We ran r2SCAN on wurtzite GaAs (space group P63mc) (-0.75% uniaxial strain along [0001]) and found that its lowest optical phonon at the zone centre (negative if imaginary) is 59.12 cm⁻¹. We ran TPSS on GaAlSb2 (gallium aluminum antimonide) (space group P-4m2) (+3% axial strain in the [110] direction) and found that its lowest optical phonon at the zone centre (negative if imaginary) is 65.33 cm⁻¹. We ran AM05 on AgCu2Br3 (silver copper bromide) (space group Cmcm) (remark: doubtful: it relaxed to a cell whose proportions differ from the given one's by over 8%) and found that its lowest optical phonon at the zone centre (negative if imaginary) is -29.82 cm⁻¹. We ran PBE on MgZnSe2 (space group P-4m2) (+1% biaxial strain in the (100) plane, other dimensions held) and found that its lowest optical phonon at the zone centre (negative if imaginary) is 71.91 cm⁻¹. When Ga-I is calculated with PBEsol, the lowest optical phonon at the zone centre (negative if imaginary) is 62.64 cm⁻¹. When HgMg3S2Se2 (space group P3m1) is calculated with PBEsol, the lowest optical phonon at the zone centre (negative if imaginary) is 28.00 cm⁻¹. We ran PBEsol on pyrite-type PtSb2 (space group Pa-3) and found that its lowest optical phonon at the zone centre (negative if imaginary) is 74.01 cm⁻¹. When rock-salt NZr (space group Fm-3m) (+3% axial strain in the [111] direction) is calculated with PBEsol, the lowest optical phonon at the zone centre (negative if imaginary) is 483.7 cm⁻¹. We ran MACE-MPA-0 (machine-learned potential) on S3SbTl (space group Pnma) and found that its lowest optical phonon at the zone centre (negative if imaginary) is 19.84 cm⁻¹. We ran PBEsol on Sc2GaN3 (scandium gallium nitride) (space group Immm) (keeping the Sc2AlN3 lattice) (remark: doubtful) and found that its lowest optical phonon at the zone centre (negative if imaginary) is 138.6 cm⁻¹. We ran PET-OMAD-S (machine-learned potential) on TaNbC (tantalum niobium carbide) (space group P3m1) and found that its lowest optical phonon at the zone centre (negative if imaginary) is 28.35 cm⁻¹. When IrNiSi (iridium nickel silicide) (space group F-43m) is calculated with PBEsol, the lowest optical phonon at the zone centre (negative if imaginary) is 196.8 cm⁻¹.